{"formula": "a-InGaZnO4 (6.9 OH/nm²)", "case": "C atom (bonded to 3 C) of intact adsorbed Pt(MeCp)Me3, adsorption density 0.86 nm⁻²", "xc": "r2SCAN+rVV10", "remark": "one small patch, and a learned potential made the glass; the surface is metastable, as it has a lower form; partly dissociated, with a bond stretched by over 18%; a bond of the surface opens", "shortest C–C bond length [angstrom]": 1.38, "longest C-C bond distance [angstrom]": 1.49, "height above the topmost non-hydrogen atom of the adsorbate-free surface [angstrom]": 2.1}